First-principles data

Compound	Space group	System	Method	Remark	Result
AuAlTiSe4	I-4	-	TASK	-	hole mass (harmonic mean over directions) 1.460 m_e; median energy of the optical transitions 3.748 eV
MgCdSe2	P3m1	-	DFT-LDA	-	calculated smallest direct gap 1.164 eV
Zr3Co2PdAl3	P-62m	-	PET-OMat-S (machine-learned potential)	without LO-TO splitting	highest zone-center phonon frequency 342 cm⁻¹
RhSeBr	P3m1	fixed RhTeBr cell	HSE	-	calculated band gap 1.81 eV
Ti2NbSe3Te3	P3m1	fixed Hf2NbSe3Te3 cell	r2SCAN+rVV10	-	mean distance to the nearest neighbour 2.694 Å; mean distance from the Ti site to its 6 nearest neighbours 2.689 Å
B4SbAs3	P-43m	-	HSE	-	calculated smallest direct gap 1.837 eV
Ni5Li2Sn	I4/mmm	-	GGA-PBEsol	-	density 7.681 g/cm³; mean distance to the nearest neighbour 2.425 Å; lattice constant a 3.993 Å; lattice constant c 11.55 Å; mean distance from the Li site to its 12 nearest neighbours 2.547 Å
Mn2AlAu	P4/mmm	-	v2-sregTM	-	calculated band gap 0.00 eV